Simulation summary

Q: What does r2SCAN give for double perovskite barium manganese tungstate?
A: The calculated band gap is 1.65 eV.

Task: estimate the r2SCAN result for CsNa3SiO4 (C2/c).
Answer: calculated band gap 4.32 eV